First-principles data

formula & system & theory & remark & result \\
\hline
reaction Ru(Me-amd)2(CO)2* → Ru(CH3NC(CH3)NCH2)(Me-amd)(CO)2* + H* on Ru(10-15) precovered with 5.9 CO per nm² & 1.69 nm² cell, Me-amd: N,N'-dimethylacetamidinate & RPBE//rev-vdW-DF2 & any barrier to entering the layer is left out & transition-state energy relative to the gas-phase reactant 1.43 eV \\
CF4 adsorbed on hydroxylated monoclinic HfO2(001), with 7.6 bridging OH per nm² & coverage 0.95 per nm², intact & RPBE-D3//r²SCAN+rVV10 & not checked against measurements & energy of adsorption, negative when adsorption is favorable -0.16 eV \\